cubic BN / PET-OMAD-S (machine-learned potential) (remark: doubtful: it includes the strain energy of another functional's geometry) / ΔE (vs. P63/mmc phase) -38.37 meV/atom
rhombohedral graphite (C) (R-3m), started as R-3m (form 2) / PET-OMat-S (machine-learned potential) (remark: doubtful: it includes the strain energy of another functional's geometry) / ΔE (vs. P63/mmc phase) -0.24 meV/atom